Computed values

| crystal | symmetry | system | functional | remark | result |
|---|---|---|---|---|---|
| AsGa | F-43m | substitutional As on the Ga site at a perfect screw dislocation, Burgers vector 1/2⟨110⟩, line along ⟨110⟩, core structure: glide set, reconstructed with a double period, one defect per 16.0 Å of line | HSE06 on r2SCAN geometries | not checked against measurements | most stable charge state (at the core, Fermi level at mid-gap) 0.00 e; most stable charge state (in the bulk, Fermi level at mid-gap) 1 e; transition level above the bulk valence band (+2/+1, at the core) 0.54 eV; transition level above the bulk valence band (+1/0, at the core) 0.58 eV; transition level above the bulk valence band (0/-2, at the core) 0.91 eV; transition level above the bulk valence band (+2/+1, in the bulk) 0.50 eV |
| CSi | F-43m | substitutional Nb on the Si site at a perfect screw dislocation, Burgers vector 1/2⟨110⟩, line along ⟨110⟩, core structure: glide set, reconstructed with a double period, one defect per 12.3 Å of line | HSE06 on r2SCAN geometries | not checked against measurements | most stable charge state (at the core, Fermi level at mid-gap) 1 e; most stable charge state (in the bulk, Fermi level at mid-gap) 1 e; transition level above the bulk valence band (+1/0, at the core) 1.66 eV |